Simulation summary

| compound | space group | method | remark | mixing enthalpy with respect to P42/mmc CuInSn and P42/mmc CuAuSn [meV/atom] |
|---|---|---|---|---|
| Cu$_2$InAuSn$_2$ | P$\bar{4}$m2 | LDA | doubtful: it includes the strain energy of another functional's geometry | -10.19 |